DFT results

GGA-PBEsol gives randomly distributed Al_Zr substitutional defects in Al$_3$Zr (zirconium trialuminide) (#139) (D023 structure, 5.8 per 100 lattice sites, or 23% of the Zr sites) a typical Zr–Zr nearest-neighbor distance of 3.96 angstrom, a typical distance d(Zr–Al) to the closest Al atom of 2.81 angstrom and a typical Al–Al nearest-neighbor distance of 2.79 angstrom.